Calculated properties

compound & system & theory & remark & result \\
\hline
slab model of the monoclinic Hf$_{0.5}$Zr$_{0.5}$O$_2$ (011) surface (P21/c, free-standing, 8 cation layers) & alternating planes of hafnium and zirconium, uptake of 4 H$_2$O per 38 Å² cell on each face & r2SCAN+rVV10 & not checked against measurements; some molecules are loosely bound and turn easily; sensitive to the arrangement of H & distance between cation planes 7 and 8, counting from the side with the higher vacuum potential 1.578 Å \\
substrate-free HfO$_2$ film with a thickness of 8 cation layers, cut parallel to the (011) plane of the polar Pca21 crystal & polarized along c, with NH$_2$⁻ and H⁺ bound to the positive and negative surfaces respectively, each at a coverage of 1 per 37 Å² & r2SCAN+rVV10 & not checked against measurements & cation interlayer distance d_7,8, counted from the positive polar face 1.603 Å \\
a free-standing (101) film of 8 cation layers cut from polar orthorhombic (Pca21) ZrO2 & polar axis c, with 1 × (Cl⁻ added on the positive face and H⁺ added on the negative face) per 37 Å² cell & r2SCAN+rVV10 & not checked against measurements & cation interlayer distance d_7,8, counted from the positive polar face 1.636 Å \\